r2SCAN+rVV10 run on one Ru adatom on strained Mo(110) (ε_xx = ε_yy = +3%) finished: distance to the nearest Mo atom (at the easiest hop's saddle) = 2.32 Å, height above the clean surface's outermost atom (at the easiest hop's saddle) = 1.76 Å, Bader charge (at the easiest hop's saddle) = -0.58 e, magnitude of its Hirshfeld spin moment (at the easiest hop's saddle) = 0.34 μB